Simulation summary

the reaction Ir(acac)3* → Ir(CH3C(O)CC(CH3)O)(acac)2* + H* on Ir(211) precovered with 5.5 CH3 per nm², 1.82 nm² cell, acac: acetylacetonate by r2SCAN+rVV10//rev-vdW-DF2 (remark: the same calculation in rev-vdW-DF2 missed its lab check on clean surfaces' barriers; any barrier to entering the layer is left out) => energy of the transition state relative to the gas-phase reactant -0.71 eV